Simulation summary

Crystal  Case  Theory  Remark  Result
*CCCHCHCHCC + *O → *CCCHCCHCC + *OH on Ru(101̄5)  -  RPBE//rev-vdW-DF2  not checked against measurements  reaction energy (each species adsorbed separately) 0.63 eV
Mo(110) with 0.9 Cl per nm² on its terrace  etch step *Mo + *Cl → MoCl(g) (the Mo is an adatom, and takes Cl from the terrace), 1.12 nm² cell  rev-vdW-DF2//r²SCAN+rVV10  not checked against measurements; the open-shell product is less sure  reaction energy (to the separated products) 6.10 eV; desorption energy of the gaseous product 5.58 eV